First-principles data

crystal  space group  case  method  remark  result
substitutional magnesium on an niobium site in a-Ni60Nb40  -  mean value over the sites sampled  r2SCAN  a learned potential made the glass  q_Bader(Mg) 1.56 e; V_Bader(Mg) 5.4 Å³; magnetic moment of Mg 0 Bohr magnetons; nearest-neighbor distance of Mg 2.60 Å
clean MgO(100) surface  -  surface Mg atom (bonded to 5 O, and to C of the adsorbate; level with the adsorbate-free surface's top heavy atom) beside intact adsorbed hexafluoroacetylacetone (enol), coverage = 0.71/nm2  r2SCAN on r2SCAN+rVV10 geometries  at best metastable, as a reacted form is lower; a bond of the surface opens  ground-state Bader charge of Mg 1.67 e; final-state Bader charge of Mg, including the core-hole charge 2.24 e
AlRh  Pm-3m  vacancy-mediated Mg diffusion, substitutional on the Rh site, paired with V_Rh  r2SCAN  -  Bader charge on Mg in the most stable configuration 1.59 e; m_Mg, lowest-energy state 0 Bohr magnetons; defect-induced volume change upon relaxation, lowest-energy state 1.3 Å³; nearest magnesium-aluminum separation in the lowest-energy state 2.66 Å; nearest magnesium-rhodium separation in the lowest-energy state 2.93 Å
TiSi2  Cmcm  Mg on Ti's site  r2SCAN  -  Mg Bader charge 1.65 e; local magnetic moment on Mg 0 Bohr magnetons; Ω_rel 6.0 Å³; minimum Mg-Si distance 2.61 Å; minimum Mg-Ti distance 3.26 Å
Mg_i in amorphous Ru80P20  -  seeded in the largest open-volume sites and relaxed, site-averaged  r2SCAN  a learned potential made the glass  electrons lost by Mg at the lowest-barrier hop's transition state (Bader analysis) 1.60 e; Bader volume of Mg at the saddle point of the lowest-barrier hop 5.1 Å³; magnetic moment of Mg at the saddle point of the lowest-barrier hop 0 Bohr magnetons; minimum Mg–neighbour separation at the saddle point of the most facile hop 2.47 Å
Ru2Al3  I4/mmm  Mg on Al's site, the lowest of the inequivalent sites  r2SCAN  -  Mg Bader charge 1.59 e; local magnetic moment on Mg 0 Bohr magnetons; Ω_rel 2.9 Å³; minimum Mg-Ru distance 2.59 Å; minimum Mg-Al distance 2.72 Å